NbMoN2 in P63/mmc | PBE | wavenumber of the lowest-lying optical phonon at the Brillouin zone centre (negative if imaginary) 135.3 cm-1
YCu4Al8 in Immm, #71 | SCAN | density of states within about 0.4 eV of the Fermi energy 0.256 states/eV per atom